First-principles data

Q: What does HSE06+D3(BJ) give for ZrTe2 [R-3m] (at 1.5 GPa)?
A: The mean density of states in a window of roughly ±0.2 eV centred on EF is 0.223 states/eV per atom and the Fermi velocity averaged over the Fermi surface is 6.586 10⁵ m/s.